First-principles data

compound & symmetry & system & functional & wavenumber below which modes carry 50% of the heat in a polycrystal with 100 nm grains [cm-1] & wavenumber below which modes carry 90% of the heat in a polycrystal with 100 nm grains [cm-1] \\
\hline
BiCrSbO6 & P42nm & at 300 K & r2SCAN+U & 81 & 221 \\
Ba3MgNb2O9 & P-3m1 & at 600 K & DFT (r2SCAN) & 82 & 332 \\
C6H6NO8PrS & P-1 & at 300 K & r2SCAN+rVV10 & 51 & 118 \\
Ba$_4$In$_2$Te$_2$S$_5$ & P4/mbm & at 600 K & r2SCAN+rVV10 & 35 & 92 \\
Ca$_3$SbBO$_3$ & P6$_3$/mmc & at 300 K & DFT (r2SCAN) & 72 & 197 \\
ordered MgSe$_{0.5}$S$_{0.5}$ & I$\bar{4}$2d & at 600 K & DFT (r2SCAN) & 65 & 153 \\
Co(SO$_4$)F & P$\bar{1}$ & at 300 K & r2SCAN+U & 81 & 273 \\
YBi(PO$_4$)$_2$ & I$\bar{4}$m2 & at 600 K & DFT (r2SCAN) & 74 & 372 \\
NiFe$_2$(PO$_4$)$_2$ & P2$_1$/c & at 300 K & r2SCAN+U & 82 & 182 \\
Gd$_2$SiO$_5$ & C2/c & at 300 K & DFT (r2SCAN) & 55 & 188 \\
LaVO4 & I41/a & at 600 K & DFT (r2SCAN) & 79 & 371 \\
SrAgSeF & P4/nmm & at 300 K & DFT (r2SCAN) & 89 & 269 \\
Ba3Cr2WO9 & P63/mmc & at 300 K & r2SCAN+U & 71 & 315 \\
RbPSeS$_2$ & Immm & at 300 K & r2SCAN+rVV10 & 38 & 306 \\
half-Heusler ZrRhBi & - & at 300 K & DFT (r2SCAN) & 69 & 148 \\
CaO & P63/mmc & at 600 K & DFT (r2SCAN) & 137 & 263 \\
Na2MnCl4 & Pbam & at 300 K & r2SCAN+U & 56 & 172 \\
GaSiPS & P3m1 & at 300 K & r2SCAN+rVV10 & 101 & 189 \\
MgZnPdF6 & P-31c & at 300 K & DFT (r2SCAN) & 74 & 163 \\
CoTeSe$_2$ & P2$_1$/m & at 300 K & r2SCAN+rVV10 & 62 & 157 \\
ZnSe$_2$O$_5$ & Pbcn & at 600 K & DFT (r2SCAN) & 53 & 313 \\
InB4O7 & Pmn21 & at 300 K & DFT (r2SCAN) & 278 & 570 \\
monoclinic MnV$_2$O$_6$ & - & at 600 K & r2SCAN+U & 151 & 700 \\
NaHoS$_2$ & R$\bar{3}$m & at 600 K & DFT (r2SCAN) & 75 & 144 \\